DFT results

formula & symmetry & case & functional & result \\
\hline
NbSnS2Se2 & P-3m1 & -2.4% biaxial strain in the (0001) plane & r2SCAN+D3(BJ) & ε$_{⊥}$ (normal to the (0001) plane) 1.629 % \\
hexagonal FrScSe$_{2}$ & P6$_{3}$/mmc & - & r2SCAN+D3(BJ) & ΔE$_{f}$ -1.82 eV/atom \\